Computed values

thermal ALD of W on W(110) from WOCl4, then O2, then CH3OH, doses: 10 Pa for 2 s then 100 Pa for 10 s then 100 Pa for 10 s, with 5 s purges by a mean-field microkinetic model on r2SCAN+rVV10//rev-vdW-DF2 (worse than guessing on published processes) (remark: this model missed its lab check; saturation is unsure, as dense layers rebuild the surface; no growth of W, with solid W17O47 favoured; that may be false, as this functional puts deposition too far uphill) -> net W growth per cycle (100 °C) 0.00 atoms/nm², net W growth per cycle (200 °C) 0.00 atoms/nm², net W growth per cycle (300 °C) 0.00 atoms/nm², net W growth per cycle (400 °C) 0.00 atoms/nm²